DFT results

powellite (MoCaO4), Pb substitutional on Mo, site fraction 1/8 by PBEsol => net spin moment of the cell 2 μB, largest spin moment on one atom 0.514 μB
Y2C (P-3m1, #164) by r²SCAN+SOC => density of states within about 0.2 eV of the Fermi level 0.861 states/eV per atom, mean Fermi velocity 2.245 10⁵ m/s
ordered GaP0.2As0.4Sb0.4 (Cm, #8) by r2SCAN => hole mass (harmonic mean over directions) 0.102 m_e
Al3PdCo2(110) surface (P4/mmm, #123), 7.9 Å thick layer by r2SCAN => magnetic moment 0.2 μB per atom